Computed values

## PtSnS4 (space group C2/m), sheet, 1 layer
HSE06@PBE results
computed smallest direct gap: 2.578 eV